First-principles data

Q: What does r2SCAN+rVV10 give for ZrO(CO3) (P-1)?
A: The magnetization M is 0.00 Bohr magnetons per atom.

Task: estimate the r2SCAN+U result for SrCuCrF6 (I4/mmm).
Answer: volumetric mass density 4.04 g/cm³, energy relative to the most stable decomposition products 172 meV atom⁻¹ and DOS at the Fermi level 0.18 per eV per atom

Task: estimate the DFT-PBEsol result for rocksalt YAs (100) (Fm-3m).
Answer: specific surface energy 0.78 J/m^2

Q: What does DFT-r2SCAN give for Fr2AgBiBr6 (110) (Fm-3m)?
A: The specific surface energy is 0.18 J/m^2.

Task: estimate the PET-MAD, harmonic, on a structure that the potential relaxed and DFT didn't result for Rh2RuTe6 (C2/m).
Answer: frequency of the softest zone-centre optic mode with a machine-learning interatomic potential (negative when imaginary) 10 1/cm, MLIP highest zone-center phonon frequency without the non-analytical correction 227 1/cm, lowest phonon frequency at cell-doubling wavevectors from a machine-learning potential (negative if imaginary) 5 1/cm, wavenumber of the largest imaginary mode from a machine-learned force field (written as negative, 0 if absent) 0 1/cm, upper limit of the phonon spectrum predicted by an ML potential 227 1/cm and mean phonon frequency ⟨ω⟩ (MLIP) 141 1/cm

Task: estimate the DFT-r2SCAN result for GaZrO4 (C2/m).
Answer: magnetization M 0.00 Bohr magnetons per atom

Q: What does SCAN give for BaAl2O4 (P6322)?
A: The volumetric mass density is 4.09 g/cm³.
In the lab, BaAl2O4 (P63) shows a density of 3.99 g/cm³.

Task: estimate the DFT-r2SCAN result for Sr2LaScO5 (P1).
Answer: volume per atom 15.5 Å3/atom